Computed values

- clean (-111)-oriented monoclinic ZrO2 surface, O atom (bonded to C and Al, and to Zr of the surface) of intact adsorbed AlMe2(OiPr), coverage 0.75 per nm²: HSE06 ΔSCF on r²SCAN+rVV10 geometries (remark: not checked against measurements) chemical shift ΔEb of the O 1s photoelectron line, taking O attached to C and Al in gas-phase AlMe₂(OiPr) as zero 0.11 eV
- β phase of the c(4×4) reconstruction of clean AlAs(001), reaction SiH4(g) → SiH3* + H* (dissociative adsorption) at the two atoms of one dimer (bare As and bare As), the dimer is the middle one of its block, 1.28 nm² cell: RPBE//r²SCAN+rVV10 (remark: r2SCAN+rVV10 missed its lab check on barriers; other bonds change too) Ea,rev 0.57 eV
- adsorbate-free wurtzite-type ZnO(10-10), surface O atom (bonded to 3 Zn, and to Si of the adsorbate; 0.2 Å above the adsorbate-free surface's top heavy atom) beside the adsorbed product of the step SiH2(NEt2)2 → SiH2(NEt2)* + NEt2*, coverage 0.75 per nm²: r²SCAN on r²SCAN+rVV10 geometries (remark: the product may have lower forms) atoms-in-molecules (AIM) charge on O in the ground state -1.49 e, Bader charge of O with the core hole (hole charge included) -0.91 e
- a-InGaZnO (In:Ga:Zn = 4:1:1), O atom (bonded to 3 In and 1 Ga at 1.89 to 2.54 Å), defect-free, quenched sample 6: LAK on r²SCAN geometries (remark: such values missed their lab check; a learned potential made the glass) ¹⁷O QCC (C_Q) -3.05 MHz
- bixbyite In2O3, Zn dopant on an In site next to a N dopant on an O site, charge +4, C1 symmetry, local vibrational mode: the highest of 4 found about its light atoms: RPBE at r²SCAN's lattice (remark: its lab check passed, but had no case like this; the defect has a further local mode, which wasn't calculated) harmonic vibrational frequency 1277 cm^-1
- HCOOH adsorbed on Rh(211) precovered with 1.7 (Cp) per nm², 1.78 nm² cell: RPBE//rev-vdW-DF2 (remark: the same calculation in rev-vdW-DF2 missed its lab check on clean surfaces; the search may have missed a lower arrangement of the layer) E_ads (negative if bound) -0.17 eV
- clean W(110) surface, N atom (bonded to 2 C and Ta; one of 2 alike) of intact adsorbed Ta(NMe2)5, coverage 0.88 per nm²: r²SCAN ΔSCF on r²SCAN+rVV10 geometries (remark: not checked against measurements; partly dissociated, with a bond stretched by over 18%; at best metastable, as a reacted form is lower; the hole is probably overscreened in this small cell; a charge-transfer final state, so the main line may lie higher) core-level N 1s binding-energy shift (relative to N bonded to 2 C and Ta in gaseous Ta(NMe2)5, a mean over 5 such atoms, after adding the adsorbate-free surface's work function) 0.05 eV, final-state (screening) part of the N 1s shift (relative to N bonded to 2 C and Ta in gaseous Ta(NMe2)5, a mean over 5 such atoms, after adding the adsorbate-free surface's work function) -1.77 eV
- 5-layer stack of H-MoTe2 in AbA BcB CaC BcB CaC stacking, sites lettered from the bottom, anions in capitals: optB86b-vdW (remark: not checked against measurements) avg. ESP at layer 2 atoms minus avg. ESP at layer 1 atoms (bottom-up numbering) -46.9 mV, avg. ESP at layer 3 atoms minus avg. ESP at layer 2 atoms (bottom-up numbering) -53.2 mV, avg. ESP at layer 4 atoms minus avg. ESP at layer 3 atoms (bottom-up numbering) 49.7 mV, avg. ESP at layer 5 atoms minus avg. ESP at layer 4 atoms (bottom-up numbering) -60.6 mV
- fluorinated α-Al2O3(0001) with 15.3×10¹⁴ F/cm², reaction Al(CH3COO)* + F* + CH3COOH(g) → Al(CH3COO)2* + HF(g) at a top Al atom (originally bonded to 3 O and 3 F), 1.37 nm² cell: rev-vdW-DF2//r²SCAN+rVV10 (remark: not checked against measurements) ΔE of ligand uptake 0.64 eV
- the reaction CH3CH2I* → CH3CHI* + H* on Mo(110) precovered with 4.5 N(CH3)2 per nm², 1.12 nm² cell: r²SCAN+rVV10//rev-vdW-DF2 (remark: the same calculation in rev-vdW-DF2 missed its lab check on clean surfaces' barriers; the layer rearranges into a higher form than its reference, and a lower one may exist; a reactant or product has no intact minimum; further bonds break past the saddle) transition-state energy referenced to the vapor-phase reactant 1.16 eV
- the aqueous cleavage of the Hf-O bond of Hf(OSiH3)2(OH)-OSiH3 (a cluster model of a silicate of Hf) by H3PO4, 3 further explicit waters, etchant at 1 mol/L, a path on which the metal first binds the new group: r²SCAN-D4/SMD//B3LYP-D4 (remark: this method missed its lab check; the change with temperature is unreliable; the metal has fewer neighbors than in many solids, so may react far more easily than its film; the metal may hold too few waters; ωB97M-V's barriers on metals are below measured ones; forms with a further bridge, which can be much lower, were left out) log10 of the Eyring rate constant per bond (s⁻¹) at 80 °C and 1 M etchant 4.4, log10 of the Eyring rate constant per bond (s⁻¹) at 160 °C and 1 M etchant 5.9
- a-InGaZnO (In:Ga:Zn = 2:3:1), O atom (bonded to 1 In and 2 Zn; 3.13 Å from the defect) at interstitial H (charge -1; as a hydroxyl; nearest metals Ga at 2.3 Å, In at 2.7 Å, In at 2.8 Å, In at 3.1 Å and Ga at 3.2 Å): r2SCAN (remark: not checked against measurements; a learned potential made the glass; it may ionize in a larger cell; metals trap two of the electrons, and in HSE06 such forms are almost never as stable as charge +1; without the cell's charged background, about 0.2 eV higher per unit of positive charge; with the core hole its sign may differ) O 1s binding energy shift in the initial-state approximation, relative to the O mean in the pristine film -0.44 eV, initial-state oxygen 1s core-electron binding energy minus that of the same atom without the defect -0.14 eV
- clean Ta(110) surface, Cl atom (in Cl4W; bonded to W, and to 3 Ta of the surface; one of 4 alike) of the adsorbed product of the step WCl5 → WCl4* + Cl*, coverage 0.81 per nm²: r²SCAN ΔSCF on r²SCAN+rVV10 geometries (remark: not checked against measurements; the product may have lower forms) Cl 2p3/2 binding energy shift relative to Cl bonded to H in gas-phase HCl (work function of the adsorbate-free surface added) -2.28 eV, Cl 2p3/2 BE shift, initial-state part (adsorbate-free surface WF added, reference: Cl bonded to H in gas-phase HCl) 2.11 eV, electronic relaxation part of the work-function-corrected chlorine 2p3/2 XPS shift vs. Cl attached to H in HCl vapour (Φ of the adsorbate-free surface added) -4.39 eV
- 4H-SiC in No. 186, Ge dopant on a Si site next to an Al dopant on a Si site, on the hexagonal site of Si and the hexagonal site of Si, net spin 1 μB at charge 0 and 0 μB at charge -1: HSE06 (remark: the pair isn't bound at some charges; from an extrapolated curve; such barriers missed their lab check, and real ones can be far lower) classical thermal barrier for hole capture from the 1D configuration-coordinate model, starting charge state -1 0.00 eV, hole capture barrier from Marcus theory (initial charge state -1) 0.00 eV
- monoclinic HfO2, Sn dopant on a Hf site next to a Sn dopant on a Hf site, charge +1, spin 1/2, about C1 symmetry, nucleus: Hf with 7 O at 2.04 to 2.24 Å, 2.24 Å from the atom with the most spin: HSE06 atomic spin population (Voronoi partitioning) -0.013 electrons, integrated p spin density inside the atomic PAW sphere -0.001 electrons, d-orbital spin population in the atom's PAW sphere -0.012 electrons
- bare hexagonal La2O3(0001), etch step *LaBr2 + HBr(g) → *LaBr2-Br + H (on 1 O), where Br is shared with La (HBr splitting its H-Br bond; once the site has reacted with 2 HBr), 1.20 nm² cell: r²SCAN+rVV10 (remark: the saddle may be that of another motion; so low a frequency is only rough) transition-state imaginary frequency ν‡ (lower limit) 93 cm^-1